Calculated properties

Calculations on rhombohedral AuScSe₂ (R-3m) with r2SCAN+rVV10 yield a mean Bader atomic volume of gold of 31.6 Å^3, a mean Bader atomic volume of scandium of 10.6 Å^3 and a mean Bader atomic volume of selenium of 30.1 Å^3.
Calculations on rhombohedral germanium arsenide (R3m) with r2SCAN+rVV10 yield a mean Bader atomic volume of germanium of 20.1 Å^3 and a mean Bader atomic volume of arsenic of 28.1 Å^3.
With r2SCAN+rVV10, we obtain for monoclinic Na₃PaSn₂Te₆ (C2/m) a mean Bader atomic volume of sodium of 10.3 Å^3, a mean Bader atomic volume of protactinium of 22.4 Å^3, a mean Bader atomic volume of tin of 25.3 Å^3 and a mean Bader atomic volume of tellurium of 46.5 Å^3.
Calculations on NiRhPd (Cm) with DFT (r2SCAN) yield a mean Bader atomic volume of nickel of 10.7 Å^3, a mean Bader atomic volume of rhodium of 14.4 Å^3 and a mean Bader atomic volume of palladium of 14.7 Å^3.